Computed values

AlB3NP3 (space group Pm, no. 6) was studied in HSE06 hybrid DFT, where its density of states within about 0.2 eV of the Fermi level equals 0.027 states/eV per atom.

Sn4SiCGe4 (space group P1) (-1% biaxial strain in the (001) plane) was studied in optPBE-vdW, where its energy relative to the unstrained cell equals 1.945 meV/atom and its mean in-plane stress, positive in tension equals -1.190 GPa.

Hg4ZnSeTe4 (space group Cm, no. 8) was studied in Stillinger-Weber (force field), where its lowest optical phonon at the zone centre (negative if imaginary) equals 40.86 cm⁻¹.

Hf2NbSe3Te3 (space group P3m1) was studied in rSCAN, where its density of states within about 0.2 eV of the Fermi level equals 0.421 states/eV per atom.

In experiments on unstrained ZrO2 (tetragonal, P42/nmc), the band gap is 5.8 eV. zirconia (space group P42/nmc, no. 137) (under +1.5% shear between [001] and [110]) was studied in r2SCAN meta-GGA, where its calculated band gap equals 4.57 eV.

Zr2Nb2C3 (space group C2/m, no. 12) was studied in DFT-LDA, where its density of states within about 0.2 eV of the Fermi level equals 0.313 states/eV per atom.

Within r2SCAN+D3(BJ)-ATM, C16H4Cl4N4 (space group P-1, no. 2) (6 GPa) is found to have an electron effective mass of 0.97 electron masses.

Within mBEEF, LaCoIr (space group Imma, no. 74) is found to have a volume of 16.9 Å³ per atom.